YMn3Ga9 [C2/m], keeping the YMn3Al9 lattice; DFT-r2SCAN; magnetic moment 0.5 μB per atom
Rb2Na2Pb4SbAs3 [Cm], (001) in-plane biaxial strain of -1%; DFT-HSE06; volume 33 Å³ per atom
CeIrAl4Sn2 [P4/mmm]; DFT-PBEsol; density 6.749 g/cm³; mean distance to the nearest neighbour 2.688 Å; lattice constant a 4.209 Å; lattice constant c 9.413 Å; mean distance from the Sn site to its first shell of neighbours 2.819 Å
Ti2MoS4Se2 [P3m1]; PBEsol+DMFT; largest lasting moment of a d shell in the paramagnet 0.071 μB; largest instantaneous moment of a d shell 1.458 μB; mass enhancement of the quasiparticles 1.070
B7N3P3As [Imm2]; DFT-r2SCAN; formation energy -0.3 eV per atom
Sr2Ca3Ni2 [C2/m]; DFT-HSE06; formation energy 0.0 eV per atom
Hf6CoGa2 [P-62m], under 8 GPa; DFT-r2SCAN; lattice constant a 7.576 Å; lattice constant c 3.250 Å; density 13.05 g/cm³; mean distance to the nearest neighbour 2.682 Å
CeMn3B2 [P6/mmm]; PET-OMat-S (machine-learned potential); elastic constant C44 109.7 GPa; Poisson's ratio (Hill average) 0.281; longitudinal speed of sound in a polycrystal 5.779 km/s; transverse speed of sound in a polycrystal 3.190 km/s; elastic Debye temperature 464.3 K
VFeIrNi [Pmmm], (001) in-plane biaxial strain of +1%; PBEsol+DMFT; largest lasting moment of a d shell in the paramagnet 1.069 μB; largest instantaneous moment of a d shell 2.055 μB; mass enhancement of the quasiparticles 2.041
Ir8Ag [I4/mmm]; optPBE-vdW; volume 15 Å³ per atom
Ba2WO5 [Pnma], +0.75% shear strain between [001] and [100]; DFT-HSE06; mean distance to the nearest neighbour 2.087 Å; shortest distance from Ba to its first shell of neighbours 2.596 Å; longest distance from Ba to its first shell of neighbours 3.003 Å
xenon [Fm-3m]; PBE0-1/3; computed band gap 8.7 eV; vs experimental value: Xe (solid, Fm-3m): band gap 9.3 eV (55 K)